| formula | symmetry | system | functional | work function [eV] | experiment |
|---|---|---|---|---|---|
| alpha-ZrSi | Pnma | (110) surface | r2SCAN meta-GGA | 3.67 | - |
| Pd₃Mg₂Y₃ | P6₃/mcm | (0001) facet | r2SCAN meta-GGA | 3.41 | - |
| Ga₂Ru₂SrC | P4/mmm | (103) facet | r2SCAN meta-GGA | 3.39 | - |
| CaCu5-type lanthanum pentanickel | - | (20-21) facet | r2SCAN meta-GGA | 3.70 | LaNi5 (phase not stated): work function = 3.47 eV (1200 to 1450 K, thermionic, at maximum emission current, thermionic emission) |
| Ru₃MnTi₄ | P4/mmm | (110) facet | r2SCAN meta-GGA | 4.51 | - |
| NiSc | Pm-3m | (110) facet, NM calculation | r2SCAN+rVV10 | 3.67 | - |
| Zn₄Fe₅ | I4/mmm | (210) facet | r2SCAN meta-GGA | 4.16 | - |
| IrLiO₃ | Pmma | (010) facet | r2SCAN meta-GGA | 5.16 | - |
| HgPr₂Si₂ | P4/mbm | (301) facet | r2SCAN meta-GGA | 3.34 | - |
| Ag₂Pd₅Sb | I4/mmm | (112) facet | r2SCAN meta-GGA | 4.53 | - |
| MgCa₂ | Pnma | (100) facet | r2SCAN+rVV10 | 2.81 | - |
| SrSc2Pt3 | Pnma | (101) surface | r2SCAN meta-GGA | 3.22 | - |
| Ni₂DyP₂ | I4/mmm | (001) facet, NM calculation | r2SCAN meta-GGA | 2.75 | - |
| Cu₂Hf | P6/mmm | (10-11) facet | r2SCAN meta-GGA | 4.22 | - |
| AuY₂S | Cmcm | (111) facet | r2SCAN meta-GGA | 3.06 | - |
| In₂Y₄O | P2₁/m | (001) facet | r2SCAN+rVV10 | 3.73 | - |
| Ir₅Ru₂ | R-3m | (10-14) facet | r2SCAN meta-GGA | 5.30 | - |
| HfTi5C3 | C2/m | (010) surface | r2SCAN meta-GGA | 3.48 | - |
| Nb₂Ta₃B₆ | Cmmm | (101) facet | r2SCAN meta-GGA | 4.23 | - |
| La5Sb4Te | Immm | (105) surface | r2SCAN meta-GGA | 3.34 | - |
| Gd2Sn | P63/mmc | (10-10) surface | r2SCAN meta-GGA | 3.20 | - |
| BiPbZnAs | R3m | (11-20) facet | RPBE | 4.08 | - |
| Zn₂Au₂Ba | I4/mmm | (103) facet | r2SCAN+rVV10 | 3.30 | - |
| Cu₅Pd₂ | C2/c | (11-3) facet | r2SCAN meta-GGA | 4.77 | - |
| Co₉NdSi₄ | I4/mcm | (110) facet | r2SCAN meta-GGA | 3.78 | - |
| Ga₂Sc₆O | P-3m1 | (20-21) facet | r2SCAN+rVV10 | 3.51 | - |
| Ni₇Co₅ | Cmmm | (201) facet | r2SCAN meta-GGA | 4.95 | - |
| Bi₂AsTe | R-3m | (11-20) facet | r2SCAN+rVV10 | 4.06 | - |
| Ga₂Ag₂ZrHf | P-6m2 | (0001) facet | r2SCAN meta-GGA | 2.95 | - |
| GaMg₂Li | Fm-3m | (111) facet | r2SCAN meta-GGA | 2.77 | - |
| SnZrSc | P4/nmm | (001) facet | r2SCAN meta-GGA | 3.50 | - |
| inverse perovskite TlCa₃N | - | (111) facet | r2SCAN meta-GGA | 3.39 | - |